| Crystal | Case | Method | Remark | Transport cross section at 100 eV [Å²] | Transport cross section at 300 eV [Å²] | Transport cross section at 1000 eV [Å²] | Transport cross section at 3000 eV [Å²] |
|---|---|---|---|---|---|---|---|
| an isolated pair of neutral Sr and I atoms | lowest electronic state found, classical scattering by the repulsive part of the potential, by centre-of-mass energy | scalar-relativistic PBE0 | not checked against measurements | 5.95 | 3.55 | 1.89 | 0.998 |